{"compound": "Hf2 Ni2 Si3", "space_group": "Cmcm", "method": "r²SCAN", "mean atomic volume [Å3/atom]": 14.3}